- CdNbVO6 (Amm2): HSE06 (remark: doubtful: the cell and its end members may not have kept one structure) formation energy referenced to the Amm2 phases of CdV2O6 and CdNb2O6 0.083 meV atom⁻¹